First-principles data

When Ag11 Cu1 Sn4 (Pmm2) (biaxially strained by +2.4% in the (001) plane, cell otherwise fixed) is calculated with PBE, the average in-plane stress (tensile positive) is 3.601 GPa.

We ran PBE on Au2Cu2In3Sn (Pmm2) (-2% biaxial strain in the (010) plane) and found that its average in-plane stress (tensile positive) is -0.537 GPa.

When GeSi2N4 (P21/m) (-3% biaxial strain in the (001) plane) is calculated with PBEsol, the average in-plane stress (tensile positive) is -13.33 GPa.

We ran PBEsol on Y3ScCu4 (Im-3m) (+3% biaxial strain in the (001) plane) and found that its average in-plane stress (tensile positive) is 3.758 GPa.